Simulation summary

[GGA-PBEsol] lone Rh adatom on a single pseudomorphic Rh layer supported on Cu(111) (remark: the added element's arrangement is assumed): distance to the closest Rh atom at the transition state for the easiest surface hop = 2.41 Å, elevation above the unadsorbed surface's outermost atom at the activated state of the easiest hop = 1.98 Å, q_Bader at the saddle point of the easiest hop = 0.07 e, magnitude of the adatom's Hirshfeld spin moment at the transition state of the lowest-barrier hop = 0.00 Bohr magnetons
[HSE] monoclinic zirconium dioxide, substitutional In on the Zr site, μ_tot(q = +1) = 2 μB, μ_tot(q = 0) = 1 μB (remark: the same atoms are lower as another defect; from an extrapolated curve; such values missed their lab check): relaxation energy in charge state +1, from the equilibrium geometry of charge state 0 = 1.07 eV, Huang–Rhys factor S for relaxation in charge state +1 from the geometry of charge state 0 = 28
[HSE] zinc-blende Ge₀.₅Si₀.₅, Fe in an interstitial position (remark: a lower state may be missing; this method missed its lab check on levels): zero-phonon line (ZPL) for hole capture at q = 0 = 0.66 eV, relaxation energy E_rel (hole capture, initial charge 0) = 0.12 eV, mean phonon energy of the q → q + 1 hole-capture transition with q = 0 = 37 meV, HR factor S, lower limit (h⁺ capture, charge state 0) = 3.3, classical activation energy for non-radiative capture of a hole by the defect with charge 0 = 0.57 eV, peak photon energy emitted if hole capture by the 0 charge state is radiative = 0.53 eV
[r2SCAN+rVV10 with HSE06 band edges] 2H-molybdenum diselenide (space group P6₃/mmc), substitutional Al on the Mo site (remark: the carriers may be the host's own; this method missed its lab check on levels): ZPL position for electron capture by a center of charge 0 = 0.89 eV, relaxation energy for electron capture in charge state 0 = 0.06 eV, emission FWHM at 300 K for electron capture in charge state 0 = 0.13 eV
[r2SCAN+rVV10] polar orthorhombic (Pca21) HfO₂, (011) film, -1% biaxial strain, single domain, axis 1 = long axis, axis 3 ∥ P (fluorite reference) (remark: not checked against measurements): elastic stiffness constant C11 = 448 GPa, elastic stiffness constant C22 = 436 GPa, elastic stiffness constant C33 = 417 GPa, elastic stiffness constant C23 = 144 GPa, elastic stiffness constant C13 = 136 GPa, elastic stiffness constant C12 = 178 GPa
[ωB97X-D3(BJ)] gas-phase abstraction from TaF₅ by SiCl₃ to form TaF₄ and SiCl₃F: entropy change from separated reactants to the transition state on the doublet potential energy surface at 298 K and 1 bar = -172.3 J/(mol K), vibrational zero-point component of Δ‡H on the doublet PES referenced to the separated reactants = 2.2 kJ/mol
[r²SCAN] F_O in a-InGaZnO₄, Fermi energy at the conduction band edge, ½F₂ and ½O₂ reference states, O site formerly bound to Ga (1.86 Å), Zn (1.97 Å), In (2.21 Å) (remark: a learned potential made the glass; not checked against measurements; one site in one model): formation energy in charge state +1 = -0.83 eV
[HSE] antimonselite (antimony triselenide), substitutional In on the Sb site, at the 4c position, 5 × Se at ⟨d⟩ = 2.84 Å (remark: a further charge may be stable; a charge may not be stable): maximum stable charge state = 0.00 e